Computed values

| Compound | Case | Method | Remark | Result |
|---|---|---|---|---|
| β-Si3N4 | defect pair of interstitial H and a P substitutional on Si, total magnetization (μB): 1 for q = -1, 0 for q = -2 | r²SCAN + one-dimensional multiphonon theory with HSE06 coupling | it has rearranged away from the named sites; one charge is never the lowest (negative U); such values missed their lab check badly, and real capture can be far faster | direct multiphonon capture cross-section at 300 K (electron capture at charge -1) 3.7e-18 cm² |
| Zn substituting for Si at the (011) twin boundary in C54 TiSi2 | 0.88 solute atoms per nm², with a the shortest axis and c the longest | PBEsol | not checked against measurements | segregation energy from the same sort of site in bulk TiSi2 (negative if bound) (most stable site) -0.20 eV |